Simulation summary

monoclinic ordered Si$_{0.5}$Ge$_{0.5}$ (C2/c), (001) surface plane, H-capped slab of thickness 13.9 Å; DFT (PBEsol); z$_{max}$ − z$_{min}$ of the non-H nuclei in the slab 12.45 Å; minimum pair distance r$_{min}$ (H atoms omitted) 2.333 Å
R8 Si (R-3), (10-10) surface, 6.1 Å film, hydrogen-capped; DFT (PBE); z$_{max}$ − z$_{min}$ of the non-H nuclei in the slab 6.405 Å; minimum pair distance r$_{min}$ (H atoms omitted) 2.334 Å